Computed values

Mo (Im-3m), Mo self-interstitial (Mo_i), two Mo atoms sharing one Mo site, pair axis roughly ∥ ⟨22-1⟩ by PBEsol + dilute-defect thermodynamics with r2SCAN vibrations (remark: not checked against measurements) => base-10 logarithm of the equilibrium number of defects per lattice site at 400 °C -51.2
hydroxylated monoclinic HfO2(-111) with terminal and bridging OH densities of 2.3 and 2.3 nm⁻² respectively, band of the bend of CH bonded to two C (mixed with the bend of OH bonded to two Hf; the 8th highest in wavenumber of 9 such; one mode per cell) at the reacting site after the step OH* + aniline → NHPh* + H2O, 1.3 nm² supercell by r2SCAN+rVV10 (remark: such values missed their lab check in r2SCAN+rVV10; the product may have lower forms) => harmonic vibrational frequency 864 cm-1